r²SCAN predicts that the Ti-substituted Σ5 (210)[001] STGB (Ru site) of CsCl-type RuAl (boundary loaded with 0.84 solute atoms per nm²) (remark: not checked against measurements) has a segregation energy from the same sort of site in bulk RuAl (negative if bound) (most stable site) of -1.92 eV.